First-principles data

crystal; space group; case; theory; remark; result
LaGa2Ge2 (lanthanum gallium germanide); P-3m1; (11-20) surface, 6.6 Å thick; r2SCAN; -; "average nearest-neighbor distance 2.636 Å; film thickness t from the outermost nuclear positions 4.613 Å; shortest interatomic distance 2.505 Å"
LaCoNiGa5; Imm2; -; HSE06; -; calculated bandgap 0.00 eV
intermetallic NbV2Ga2; P4/mbm; neutral vanadium-on-niobium antisite defect, 30-atom supercell, elemental reference states; HSE06; doubtful: it includes the strain energy of another functional's geometry; formation enthalpy 0.58 eV
intermetallic ZrRuAl; P31m; aluminum-site tin (Sn(Al)), 1/9 substitution; PET-OMAD-S (machine-learned potential); -; substitutional energy 0.15 eV
MgCd4HgS6 (magnesium cadmium mercury sulfide); Cm; neutral mercury-on-cadmium antisite defect (Hg(Cd)) (site 1 of 4), 36 atoms per supercell; HSE06; -; "calculated largest gap near EF 2.007 eV; calculated gap between the highest occupied and lowest unoccupied levels 2.007 eV"
Ir2CoGe4 (iridium cobalt germanide); C2/m; (110) surface, 9.8 Å thick; r²SCAN+rVV10; -; workfunction 4.82 eV
Co4CuSe8 (cobalt copper selenide); F-43m; (001) surface, 4.9 Å thick; r²SCAN+rVV10; doubtful: it includes the strain energy of another functional's geometry; surface formation energy 0.61 J/m^2
FeCo4Ni8; C2/m; (100) surface, 11.6 Å film; HISS; -; calculated bandgap 0.00 eV
Sc2HfCu; -; (110) film, about 9 Å thick (on the ordered crystal's own axes), with Au for the outermost Cu; LDA; -; electronic density of states near the Fermi level (within about 0.2 eV) 1.063 states/eV per atom
Sr2IrGaO6 (strontium iridium gallium oxide); C2/m; -; MACE-MPA-0 (machine-learned potential); -; "Hill shear modulus 34.26 GPa; Young's modulus (Voigt–Reuss–Hill average) 95.33 GPa; ν_VRH 0.391; longitudinal acoustic velocity (polycrystalline average) 5.191 km s⁻¹; transverse elastic wave velocity in the polycrystal 2.192 km s⁻¹; Debye temperature from elastic constants 318.7 K"
Fe2GeO5; Cmcm; (001) surface, 14.2 Å thick; r2SCAN; -; net magnetic moment μ 1.09 μB per atom
MgPt5P; P4/mmm; Sb substituting for P, 1 in 4; r²SCAN+SOC; doubtful: it includes the strain energy of another functional's geometry; substitutional energy 1.61 eV
Ca2MgNi4Sb3; P-4m2; neutral Mg interstitial, 30-atom cell, from the pure elements; r²SCAN+rVV10; doubtful: it includes the strain energy of another functional's geometry; formation enthalpy 2.02 eV
Mg2Ni3B (magnesium nickel boride); R-3m; -; mBEEF; -; electronic density of states near the Fermi level (within about 0.4 eV) 0.418 states/eV per atom
intermetallic Nb3Ag2; I4/mmm; (110) surface, 7.1 Å thick; r2SCAN; -; workfunction 4.44 eV
In2Ga2SnO8 (indium gallium tin oxide); C2/m; neutral indium-on-gallium antisite defect (In(Ga)), 39-atom supercell, elemental reference states; LDA; doubtful: it includes the strain energy of another functional's geometry; formation enthalpy 0.74 eV
ScGeNbO6; P42nm; germanium-site iron (Fe(Ge)), dopant: Fe, 25%; r2SCAN; -; "net magnetic moment of the simulation cell (spin only) 4 μB; largest on-site spin moment 3.265 μB"
NaCl-type yttrium monosulfide; -; (001) surface, 10.9 Å thick; LDA; -; surface formation energy 0.85 J/m^2
KNaHg2Br6; R-3; (11-20) surface, 10.7 Å film; HSE06; -; calculated minimum direct band gap 3.751 eV
Rh2Sb (rhodium antimonide); Pnma; neutral antimony vacancy (V(Sb)), 24-atom supercell, Rh-rich conditions; HSE06; doubtful: it includes the strain energy of another functional's geometry; formation enthalpy 2.86 eV
CaVAs2O8; C2/m; (100) surface, 12.0 Å thick; HSE06; -; workfunction 6.80 eV
TlPb5Sn2S4Se4; P1; mid pair; HSE06; -; "calculated largest gap near EF 0.662 eV; calculated gap between the highest occupied and lowest unoccupied levels 0.662 eV"
CsCl-type CaPd; Pm-3m; (110) surface, 14.7 Å thick; HISS; -; electronic density of states near the Fermi level (within about 0.2 eV) 0.297 states/eV per atom
Y2Pd3ZnSi4; P-4m2; Fe substituting for Pd (5-fold site), 1 in 12; PBEsol; -; electronic density of states near the Fermi level (within about 0.4 eV) 0.354 states/eV per atom